Calculations on the model's 6 O atoms bonded to three Zr and one Hf in the amorphous Hf0.5Zr0.5O2 in a stack of amorphous Hf0.5Zr0.5O2 on an amorphous SiO2 substrate with PBEsol on HSE06 geometries (remark: atoms' shifts narrowly missed their lab check; one small model of the interface) yield an avg. initial-state O 1s CLS vs. mean BE in the a-Hf0.5Zr0.5O2 interior of 0.13 eV, a min. initial-state O 1s CLS (vs. a-Hf0.5Zr0.5O2 interior average) of -0.18 eV and a maximum O 1s binding-energy shift in the initial-state approximation, referenced to the mean in the amorphous Hf0.5Zr0.5O2 interior of 0.33 eV.

With RPBE ΔSCF on r2SCAN+rVV10 geometries, we obtain for a C atom (bonded to 3 H and C) of intact adsorbed Si(nPr)Cl3 on Ru(0001), with a quarter layer of O in hcp hollows (2×2) (coverage 0.99 per nm²) (remark: not checked against measurements; at best metastable, as a reacted form is lower) a core-level C 1s binding-energy shift (relative to C bonded to 3 H and C in gaseous Si(nPr)Cl3, after adding the adsorbate-free surface's work function) of -1.47 eV.

With a collision-limit estimate on CCSD(T)//PBE0-D3(BJ), we obtain for the gas-phase reaction Mo(NH2)6 → Mo(NH2)5 + NH2 (remark: not checked against measurements) a log₁₀ of the upper-bound high-pressure-limit rate coefficient in s⁻¹ at 200 °C of 3.0, a log₁₀ of the upper-bound high-pressure-limit rate coefficient in s⁻¹ at 300 °C of 6.1 and a log₁₀ of the upper-bound high-pressure-limit rate coefficient in s⁻¹ at 400 °C of 8.2.

Calculations on bis(ethylcyclopentadienyl)ruthenium adsorbed on a full inhibitor layer of pivalic acid (bound by tBuCOOH + NH2* → C5H9O2* + NH3; 3.4 per nm²) on amorphous Si3N4 surface with 4.3 NH2 nm⁻² and 4.3 NH nm⁻² (lateral cell area 1.16 nm², under 10 Pa of gas) with transition-state theory on r2SCAN+rVV10 (remark: not checked against measurements; one patch of a glass that a learned potential made; the slab has a lower form; with estimated vibrations) yield a log₁₀ of the equilibrium fractional surface coverage of the undissociated molecule at 250 °C, reactions excluded of -9.1.

Calculations on the gas-phase dissociative ionization e⁻ + GeF2I2 → GeFI2⁺ + F + 2 e⁻ with B2GP-PLYP-D3(BJ)//ωB97X-D3(BJ) (remark: not checked against measurements) yield a reaction threshold energy from thermochemistry at 0 K of 12.94 eV.

Calculations on the reaction O-MoCl4* + GeH4 → O-MoHCl3* + GeH3Cl (ligand swap with a co-reactant; following O-H* + MoCl5 → O-MoCl4* + HCl; the grafted Mo is bonded to one O of the surface) on α-cristobalite SiO2(101) surface with a single-silanol density of 4.9 nm⁻² (slab model with a 1.63 nm² lateral cell) with HSE06-D3(BJ)//r2SCAN+rVV10 with a CCSD(T) cluster correction (remark: not checked against measurements) yield an energy barrier measured from the adsorbed state of 0.79 eV, a relative energy of the transition state (zero = separated reactants) of 0.61 eV, a reverse barrier height with respect to the products in their adsorbed state of 1.02 eV and an energetic span δE, max(Ej − Ei) with state j after state i, desorption included of 0.79 eV.

Calculations on Te-doped InP (F-43m, 3.1×10²⁰ cm⁻³, 1.56% of P sites substituted) (periodically repeated neutral impurity, at the pure host's r2SCAN+rVV10 lattice constants, SOC not included) with TASK on r2SCAN geometries (remark: the same calculation in HSE06 missed its lab check; the sampled k-points may miss some valleys) yield an absorption-edge blueshift for the pristine host with as many added electrons and a uniform compensating background of 0.703 eV, an electron effective mass from the plasma frequency (undoped host in jellium, same n) of 0.266 m0 and an unscreened Drude plasma energy with the dopants replaced by jellium at the same free-electron density of 1.26 eV.

Calculations on the gas-phase dissociation Ta(O)Me → TaMe + O with PBE0-D3(BJ)//ωB97X-D3(BJ) (remark: not checked against measurements) yield a bond dissociation energy (BDE) at 0 K of 7.98 eV.

Calculations on the gas-phase reaction Sc(SiMe3)3 → Sc(SiMe3)2 + SiMe3 with a collision-limit estimate on ωB97M(2)//PBE0-D3(BJ) (remark: not checked against measurements) yield a log₁₀ of the upper-bound high-pressure-limit rate coefficient in s⁻¹ at 200 °C of -3.6, a log₁₀ of the upper-bound high-pressure-limit rate coefficient in s⁻¹ at 300 °C of 0.6 and a log₁₀ of the upper-bound high-pressure-limit rate coefficient in s⁻¹ at 400 °C of 3.5.

With HSE06-D3(BJ)//r2SCAN+rVV10, we obtain for the reaction Si2H6(g) → SiH3* + SiH3* (dissociative adsorption) at the two atoms of one dimer (bare Si and bare Si) on otherwise hydrogen-terminated silicon (001)-(2×1) with one germanium atom just below the adsorption site (slab model with a 2.36 nm² lateral cell) (remark: r2SCAN+rVV10 missed its lab check on barriers) an energy barrier measured from the adsorbed state of 0.39 eV, a relative energy of the transition state (zero = separated reactants) of -0.25 eV, an activation energy for the back reaction of 2.61 eV and an overall kinetic barrier (largest cumulative energy climb between any state and a later one) of 0.39 eV.

Calculations on the aqueous-phase reaction in which peroxyacetic acid oxidizes the Si–H bond of the silicon model cluster Si(SiH3)(OH)2–H (reactants plus 3 explicit H2O, etchant conc. 1 M, multistep oxidative route) with ωB97M-V/SMD//B3LYP-D4 (remark: this method missed its lab check; the change with temperature is unreliable) yield a maximum Gibbs energy rise from the reactants or any minimum to a later transition state at 80 °C of 114.1 kJ mol⁻¹ and a log10 of the per-bond transition state theory rate in s⁻¹ at 80 °C in 1 M etchant of -4.0.

With r2SCAN+rVV10, we obtain for the reaction C3H7O* + H2 → iPrOH + H* at a full inhibitor layer of isopropanol (bound by iPrOH + OH* → C3H7O* + H2O; 3.6 per nm²) on amorphous Al2O3 with 7.2 OH per nm² (1.11 nm² cell) (remark: this method missed its lab check on layers' densities and losses; one patch of a glass that a learned potential made; the slab has a lower form) a reaction barrier from the adsorbed state of 1.63 eV, a ΔETS (vs. separated reactants) of 1.51 eV, a reaction energy from the separated reactants to the adsorbed products of 1.44 eV, a ΔE_rxn (separated reactants → separated products) of 2.40 eV and an E_des of the gaseous product of 0.96 eV.